Computed values

With DFT-r2SCAN, we obtain for Si₃N₄ (silicon nitride) in P6₃/m (β-Si₃N₄ type, (112̄0) biaxial tension with equal in-plane strains, zero stress along the plane normal) (remark: past the first instability in r2SCAN) a strain energy at 18% biaxial strain of 766.8 meV per atom, a strain energy at 20% biaxial strain of 905.9 meV per atom and a strain energy at 20.5% biaxial strain of 941.1 meV per atom.
With DFT-r2SCAN, we obtain for TiSi₂ (titanium disilicide) in Fddd (C54 crystal, b axis shortest and c longest, [011̄](011) shear loading, all stresses but the applied shear relaxed) (remark: past the first instability in r2SCAN) a stored elastic energy under 21% shear deformation of 234.5 meV per atom, a stored elastic energy under 24.5% shear deformation of 302.3 meV per atom, a stored elastic energy under 28% shear deformation of 371.0 meV per atom and a stored elastic energy under 31.5% shear deformation of 438.8 meV per atom.